crystal  space group  system  theory  remark  result
CH3C(CH2)CH3* → CH3CCH3* + CH2* on Si-terminated tetragonal WSi2(112)  -  -  RPBE//rev-vdW-DF2  not checked against measurements; the surface itself rearranges  ΔEr (each adsorbed species calculated separately) 0.41 eV
NH2/NH-terminated β-Si3N4(0001) (6.0 NH2 nm⁻², 6.0 NH nm⁻²)  -  reaction N-H* + Si(nPr)(OMe)3 → N-Si(nPr)(OMe)2* + MeOH (first ligand exchange), 1.50 nm² surface cell  HSE06-D3(BJ)//r2SCAN+rVV10  r2SCAN+rVV10 missed its lab check on barriers; a higher saddle may lie on the way  activation barrier relative to the adsorbed state 1.18 eV; apparent activation energy (TS relative to the separated reactants) 0.36 eV; Ea,rev (from adsorbed products) 1.03 eV; overall reaction barrier, maximum energy rise from any state to a subsequent state, including product desorption 1.18 eV
gas-phase ion-pair formation e⁻ + GaMe(NMe2)2 → GaMe(NMe2)⁺ + NMe2⁻ + e⁻  -  -  r2SCAN-D4//ωB97X-D3(BJ)  not checked against measurements  0 K thermochemical threshold energy 8.71 eV
InGaZnO4 in the amorphous phase  -  O atom (bonded to 2 In and 1 Zn; to 3 In and 1 Zn without the defect; 1.89 Å from the defect) at interstitial H (charge +1; as a hydroxyl; nearest metals Zn at 2.5 Å, Zn at 2.5 Å, In at 2.6 Å, In at 2.8 Å and In at 3.1 Å)  HSE06 on r2SCAN geometries  such values missed their lab check; a learned potential made the glass; includes a lasting rearrangement of the glass  C_Q(¹⁷O) 4.79 MHz
F interstitial in 2:3:1 (In:Ga:Zn) amorphous In-Ga-Zn oxide  -  fluoride site in the -1 state, F–cation distances 1.98 Å (Ga) and 2.19 Å (In), EF at the CB edge, ref. ½F2  r2SCAN meta-GGA  a learned potential made the glass; not checked against measurements; one site in one model  energy of formation for charge state -1 -3.41 eV
zinc-blende Ge0.5Si0.5  F-43m  substitutional bromine on the germanium site, μi = μi(pure element) for every species  HSE06 hybrid DFT  a lower state may be missing; not checked against measurements  E_form (EF at midgap) 3.48 eV; most stable charge state with the Fermi level at midgap 1 e; formation energy in the +1 charge state with the Fermi level at the valence band maximum 2.93 eV; formation energy in the 0 charge state with the Fermi level at the valence band maximum 3.67 eV
amorphous SiO2 with 4.1×10¹⁴ OH/cm²  -  reaction O-H* + HfCp(NMe2)3 → O-Hf(C5H5)(NMe2)2* + HNMe2 (HfCp(NMe2)3 = (cyclopentadienyl)tris(dimethylamido)hafnium) at a full inhibitor layer of bis(dimethylamino)dimethylsilane (bound by SiMe2(NMe2)2 + H* → SiC4H12N* + C2H7N; 2.1 per nm²), less one molecule per cell,, 1.45 nm² slab cell, gas phase at 10 Pa  transition-state theory on ωB97M-V//r2SCAN+rVV10  not checked against measurements; one patch of a glass that a learned potential made; the reference layer relaxed to a lower form; the slab has a lower form; with estimated vibrations  Arrhenius activation energy for reaction from the adsorbed state (250 °C) 0.11 eV; base-10 logarithm of the unimolecular rate constant from the adsorbed state in s⁻¹ at 250 °C 11.2; log kb (base 10, backward reaction, s⁻¹) at 250 °C 3.0; log10 of the reactive uptake coefficient at 250 °C -0.1
zircon-type HfSiO4  -  molybdenum interstitial defect  r2SCAN with HSE06 band edges  a lower state may be missing; less sure for a partly filled d or f shell; the host's gap may be too narrow  E(+2/+1) - E_VBM 4.11 eV; E_CBM - E(+2/+1) 3.13 eV; E(+1/0) - E_VBM 4.92 eV; E_CBM - E(+1/0) 2.32 eV; E(0/-2) - E_VBM 5.58 eV; E_CBM - E(0/-2) 1.67 eV